DFT results

The (100) surface of MoB (space group I41/amd) (4.7 Å film) was studied in r2SCAN+SOC, where its N(E) within ~0.2 eV of EF equals 0.668 states/eV per atom.
Within hybrid DFT (HSE06), tetragonal YRhAu2 (space group I4/mmm) is found to have a N(E) within ~0.2 eV of EF of 0.229 states/eV per atom and an average vF of 6.289 10⁵ m/s.
Fe2Pd8Pt (space group C2/m) was studied in DFT (PBEsol), where its N(E) within ~0.4 eV of EF equals 0.999 states/eV per atom, its spin polarisation in the vicinity of the Fermi level equals -26.09 % and its max. atomic spin moment ms equals 3.200 Bohr magnetons.
D019 WIr3 was studied in hybrid DFT (HSE06), where its N(E) within ~0.4 eV of EF equals 0.437 states/eV per atom.
Within DFT (PBEsol), monoclinic WMoSiGe3 (space group Cm) is found to have a V/N of 14.5 Å^3/atom.
Within DFT (PBEsol), a (110) film of Zr2FeIn (about 9 Å thick (on the ordered crystal's own axes), with Ga for the outermost In) is found to have a N(E) within ~0.2 eV of EF of 0.753 states/eV per atom.
Ni3Co2Pt (space group Pm) was studied in r2SCAN+rVV10, where its N(E) within ~0.4 eV of EF equals 0.973 states/eV per atom, its spin polarisation in the vicinity of the Fermi level equals -69.80 % and its max. atomic spin moment ms equals 2.051 Bohr magnetons.
Sn substituting for vanadium in B-vanadium pentoxide (1 out of 12) was studied in DFT (PBEsol), where its ΔE_sub equals 4.46 eV.
Ca substituting for K (site 4 of 4) in triclinic K4SnO4 (potassium orthostannate) (space group P-1) (1 out of 16) was studied in DFT (r2SCAN), where its cell length a equals 6.601 Å, its unit cell dimension b equals 6.463 Å, its c equals 9.677 Å, its average nearest-neighbor distance at the 5-coordinate dopant site equals 2.396 Å and its change in average atomic volume equals -1.520 %.
monoclinic TiTa2Nb6 (space group C2/m) was studied in DFT (r2SCAN), where its cell length a equals 13.65 Å, its unit cell dimension b equals 4.668 Å, its c equals 5.442 Å, its mass per unit volume equals 9.961 g/cm3, its ⟨dNN⟩ equals 2.810 Å and its lattice angle β of the conventional cell equals 111.6 deg.
tetragonal SnTe3 (space group P4/nmm) was studied in MS-PBEl (remark: doubtful: it includes the strain energy of another functional's geometry), where its ΔHf equals -0.10 eV/atom.
Within N12, the (010) face of monoclinic SnGeSeTe (space group Cc) (12.6-Å-thick slab) is found to have a theoretical band gap Eg of 0.55 eV.
S substituting for Te in rhombohedral ordered ScTe0.5Se0.5 (space group R3m) (1 out of 7) was studied in DFT (r2SCAN), where its N(E) within ~0.4 eV of EF equals 0.473 states/eV per atom.
Within r2SCAN+D3(BJ), Ta substituting for Zr in monoclinic ordered Zr0.5Ti0.5Se2 (space group P2/m) (1 out of 4) is found to have a ΔE_sub of 1.91 eV.
Within hybrid DFT (HSE06), Al3B4N6As (space group R3m) is found to have a ΔHf of -0.73 eV/atom.
Within hybrid DFT (HSE06), Ta6SbAs8P3 (space group Cm) (far pair) (remark: doubtful: it includes the strain energy of another functional's geometry) is found to have a pair interaction energy E_int (negative values indicate attraction) of -0.048 eV.
Within hybrid DFT (HSE06), Ba2In2O5 (space group C2/m) is found to have a ΔHf of -2.10 eV/atom.
Within DFT (PBEsol), In substituting for Ni in L10 NiFe (1 out of 16) is found to have a N(E) within ~0.4 eV of EF of 0.825 states/eV per atom, a spin polarisation in the vicinity of the Fermi level of -30.15 % and a max. atomic spin moment ms of 2.575 Bohr magnetons.
The (100) face of orthorhombic Ta2Si (ditantalum silicide) (space group Pnma) (16.8-Å-thick slab) was studied in PET-OMat-S (machine-learned potential), where its surface energy σ equals 2.94 J/m^2.
Within N12-SX, the (110) face of cubic KBaHgSb (space group F-43m) (5.8-Å-thick slab) is found to have an ionization energy of 3.09 eV.
Ga3AlTeSe3 (space group P3m1) was studied in r2SCAN+D3(BJ), where its cell length a equals 3.836 Å and its c equals 32.77 Å.
A neutral Al monovacancy (site 2 of 3) in trigonal ordered Ga0.5Al0.5As (space group P3m1) (36-atom supercell, referenced to the pure elements) was studied in DFT (r2SCAN) (remark: doubtful), where its E_f equals 4.41 eV.
Within r2SCAN+rVV10, neutral antisite Ca on the La sublattice in rhombohedral CaLa2CoO6 (space group R-3) (30-site supercell) (remark: doubtful: the run may have ended in a false, metastable or unconverged electronic or spin state) is found to have a N(E) within ~0.4 eV of EF of 0.314 states/eV per atom, a spin polarisation in the vicinity of the Fermi level of -99.22 % and a max. atomic spin moment ms of 1.241 Bohr magnetons.
Within SevenNet-0 (machine-learned potential), rhombohedral Y3SbO6 (space group R-3) is found to have a V/N of 15.6 Å^3/atom.